First-principles data

DFT (PBE) predicts that LaAgSb$_{2}$ (P4/nmm, no. 129) has a formation energy of -0.75 eV atom⁻¹.

r²SCAN+rVV10 predicts that Bi$_{2}$TeCl (R$\bar{3}$m, no. 166) has a formation energy of -0.52 eV atom⁻¹.

r²SCAN+rVV10 predicts that Y$_{3}$Ge$_{3}$Br$_{2}$ (C2/m, no. 12) has a formation energy of -1.29 eV atom⁻¹.

When WO3 (P21/c) is measured, the formation enthalpy is -201.45 kcal/mol (298 K, yellow form). r²SCAN+U gives tungsten(VI) oxide (Cm, no. 8) a formation energy of -2.19 eV atom⁻¹.

DFT (PBEsol) gives ZrCo$_{3}$B$_{2}$ (P6/mmm, no. 191) a formation energy of -0.64 eV atom⁻¹.

DFT (PBE) gives CaPdSi (Pnma, no. 62) a formation energy of -0.74 eV atom⁻¹.

r2SCAN meta-GGA gives ordered Li$_{3}$InAs$_{0.25}$P$_{1.75}$ (C2, no. 5) a formation energy of -0.72 eV atom⁻¹.

r2SCAN meta-GGA gives MgHCl (P4/nmm, no. 129) a formation energy of -1.09 eV atom⁻¹.

r2SCAN meta-GGA predicts that zirconium diselenide (Fd$\bar{3}$m, no. 227) (spin-restricted) has a formation energy of -1.57 eV atom⁻¹.

DFT (PBEsol) gives barium tantalum oxynitride (Pmc2$_{1}$, no. 26) a formation energy of -2.48 eV atom⁻¹.

DFT (PBEsol) predicts that ZrCuP (Pnma, no. 62) has a formation energy of -0.92 eV atom⁻¹.

r²SCAN+rVV10 gives Cs$_{2}$SnBr$_{2}$Cl$_{2}$ (I4/mmm, no. 139) a formation energy of -1.73 eV atom⁻¹.

HSE06 hybrid DFT gives MgHfN$_{2}$ (R$\bar{3}$m, no. 166) a formation energy of -1.52 eV atom⁻¹.

HSE06+D3 gives WI4Br2 (C2/m) a formation energy of -0.15 eV atom⁻¹.

rev-vdW-DF2 predicts that AcSbTe (P4/nmm) has a formation energy of -1.29 eV atom⁻¹.

r2SCAN meta-GGA gives Th2In (P63/mmc) a formation energy of -0.23 eV atom⁻¹.